Formula	Space group	System	Functional	Remark	Seebeck coefficient (1e+18 cm⁻³ doping, 600 K) [uV/K]	Seebeck coefficient (1e+19 cm⁻³ doping, 600 K) [uV/K]	Seebeck coefficient (1e+20 cm⁻³ doping, 600 K) [uV/K]	Seebeck coefficient (1e+21 cm⁻³ doping, 600 K) [uV/K]
Ba2YO3F	P4/nmm	holes	r2SCAN with spin–orbit coupling	-	726	528	334	164
AgAs2LaZn	P3m1, no. 156	electrons	HSE06 with spin–orbit coupling	-	-612	-418	-232	-109
B12ClCs3H12	R-3m, no. 166	holes	r2SCAN with spin–orbit coupling	-	811	613	414	213
Au2BaS3SeSn	P1, no. 1	electrons	HSE06 with spin–orbit coupling	-	-471	-278	-122	-71
Ga3InN4	Cm, no. 8	holes	HSE06 with spin–orbit coupling	-	666	469	283	141
CSi7	P-43m, no. 215	holes	HSE06 with spin–orbit coupling	-	63	309	211	79
orthorhombic B12C2Mg	-	electrons	r2SCAN with spin–orbit coupling	-	-650	-452	-259	-87
AgAuSe3Te	P2_1/m, no. 11	holes	r2SCAN with spin–orbit coupling	The undoped crystal's own electrons and holes change the coefficient by 10 μV/K or more up to 10¹⁹ per cm³ at 300 K, up to 10²⁰ at 600 K and up to 10²⁰ at 900 K, and the second set's often at heavier doping and lower temperature too. Those values hang on the overlap, and on giving electrons and holes the same relaxation time. r2SCAN can close a real gap. HSE06 gives these bands a gap of 0.28 eV	15	37	116	56